1. gaseous Ag(EtCp): PBE0-D3(BJ) shortest Ag-C distance (centre to ligand) 2.157 Å, longest Ag-C distance (centre to ligand) 3.501 Å, intrinsic atomic orbital charge on the central Ag 0.48 e, Bader charge on the central Ag 0.34 e
2. gaseous AgCp⁻, doublet, anion of: (cyclopentadienyl)silver: ωB97X-D3(BJ) shortest Ag-C distance (center to ligand) 2.437 Å, longest Ag-C distance (center to ligand) 3.186 Å